First-principles data

Calculations on a surface Co atom (bonded to 2 H and 9 Co; 0.1 Å above the adsorbate-free surface's top heavy atom) beside reacted AsH3 (split into As (on Co) and 3 × H (on Co)) on bare Co(0001) surface (coverage 1.19 per nm²) with r²SCAN+rVV10 (remark: other products may be lower) yield a shortest bond length Co-H of 1.71 Å, a longest bond length Co-H of 1.73 Å, a shortest bond length Co-Co of 2.43 Å and a longest bond length Co-Co of 2.49 Å.